[r2SCAN] Pd6Ag2BP (R-3): number of electrons in occupied 3p states per P atom = 3.6, E_F-referenced center of mass of the occupied P 3p partial DOS = -5.00 eV
[r2SCAN] La3AuGe2 (Pnma): number of electrons in occupied 5d states per La atom = 2.1, E_F-referenced center of mass of the occupied La 5d partial DOS = -1.98 eV, number of electrons in occupied 4f states per La atom = 0.2, E_F-referenced center of mass of the occupied La 4f partial DOS = -1.55 eV, number of electrons in occupied 5d states per Au atom = 9.5, E_F-referenced center of mass of the occupied Au 5d partial DOS = -5.30 eV
[r²SCAN+rVV10] Ce₃Au₂Sb₃ (P6₃/mmc): number of electrons in occupied 5d states per Ce atom = 2.1, E_F-referenced center of mass of the occupied Ce 5d partial DOS = -2.75 eV, number of electrons in occupied 4f states per Ce atom = 1.2, E_F-referenced center of mass of the occupied Ce 4f partial DOS = -0.42 eV, number of electrons in occupied 5d states per Au atom = 9.6, E_F-referenced center of mass of the occupied Au 5d partial DOS = -5.18 eV
[r2SCAN] YNi₄In₈ (I4/mmm): number of electrons in occupied 5p states per In atom = 2.2, E_F-referenced center of mass of the occupied In 5p partial DOS = -3.91 eV
[r2SCAN] Sc₄HfZr₃ (C2/m): number of electrons in occupied 3d states per Sc atom = 1.8, E_F-referenced center of mass of the occupied Sc 3d partial DOS = -0.99 eV, number of electrons in occupied 5d states per Hf atom = 3.1, E_F-referenced center of mass of the occupied Hf 5d partial DOS = -1.20 eV, number of electrons in occupied 4d states per Zr atom = 3.2, E_F-referenced center of mass of the occupied Zr 4d partial DOS = -1.18 eV
[r²SCAN+U+rVV10] Tl₄CrI₆ (Cccm): number of electrons in occupied 6s states per Tl atom = 1.9, occupied Tl 6s band center relative to the valence band maximum = -4.59 eV, number of electrons in occupied 6p states per Tl atom = 1.0, number of electrons in occupied 3d states per Cr atom = 4.7, occupied Cr 3d band center relative to the valence band maximum = -1.76 eV, number of electrons in occupied 5p states per I atom = 5.3
[r2SCAN] Ba₆CuIn₂N (C2/m): number of electrons in occupied 5p states per Ba atom = 6.0, E_F-referenced center of mass of the occupied Ba 5p partial DOS = -14.08 eV, number of electrons in occupied 3d states per Cu atom = 9.9, E_F-referenced center of mass of the occupied Cu 3d partial DOS = -3.15 eV, number of electrons in occupied 5s states per In atom = 1.7, E_F-referenced center of mass of the occupied In 5s partial DOS = -4.71 eV
[r2SCAN] Cs₂MoIO₄F₅ (Cmc2₁): number of electrons in occupied 5p states per Cs atom = 6.0, occupied Cs 5p band center relative to the valence band maximum = -5.01 eV, number of electrons in occupied 4d states per Mo atom = 3.3, occupied Mo 4d band center relative to the valence band maximum = -3.58 eV, number of electrons in occupied 5p states per I atom = 2.1, occupied I 5p band center relative to the valence band maximum = -5.01 eV
[r2SCAN] Ni3GaB (P63/mmc): number of electrons in occupied 2p states per B atom = 2.7, E_F-referenced center of mass of the occupied B 2p partial DOS = -5.20 eV
[r2SCAN] Na₂CaV₄O₁₂ (P4/nbm): number of electrons in occupied 3d states per V atom = 2.9, occupied V 3d band center relative to the valence band maximum = -3.10 eV, number of electrons in occupied 2p states per O atom = 4.8, occupied O 2p band center relative to the valence band maximum = -2.07 eV
[r2SCAN] RbKCO3 (C2/c): number of electrons in occupied 2p states per O atom = 4.9, occupied O 2p band center relative to the valence band maximum = -2.81 eV
[r2SCAN] CaIr₅Zn₇ (Imm2): number of electrons in occupied 5d states per Ir atom = 8.4, E_F-referenced center of mass of the occupied Ir 5d partial DOS = -2.82 eV, number of electrons in occupied 3d states per Zn atom = 10, E_F-referenced center of mass of the occupied Zn 3d partial DOS = -7.37 eV
[r2SCAN] NiPd₆Zn₂ (P4₂/mnm): number of electrons in occupied 3d states per Ni atom = 8.7, E_F-referenced center of mass of the occupied Ni 3d partial DOS = -2.26 eV, number of electrons in occupied 4d states per Pd atom = 9.5, E_F-referenced center of mass of the occupied Pd 4d partial DOS = -2.67 eV, number of electrons in occupied 3d states per Zn atom = 10, E_F-referenced center of mass of the occupied Zn 3d partial DOS = -7.02 eV
[r2SCAN] V₁₂WSn₃ (Pmmm): number of electrons in occupied 3d states per V atom = 4.0, E_F-referenced center of mass of the occupied V 3d partial DOS = -1.44 eV, number of electrons in occupied 5d states per W atom = 5.1, E_F-referenced center of mass of the occupied W 5d partial DOS = -2.30 eV, number of electrons in occupied 5s states per Sn atom = 1.3, E_F-referenced center of mass of the occupied Sn 5s partial DOS = -8.56 eV
[r2SCAN] LaCoAl2 (Cmcm): number of electrons in occupied 3p states per Al atom = 2.1, E_F-referenced center of mass of the occupied Al 3p partial DOS = -2.95 eV
[r2SCAN] La5NbN6 (C2/m): number of electrons in occupied 5d states per La atom = 1.5, E_F-referenced center of mass of the occupied La 5d partial DOS = -2.95 eV, number of electrons in occupied 4f states per La atom = 0.2, E_F-referenced center of mass of the occupied La 4f partial DOS = -2.46 eV, number of electrons in occupied 4d states per Nb atom = 2.9, E_F-referenced center of mass of the occupied Nb 4d partial DOS = -3.86 eV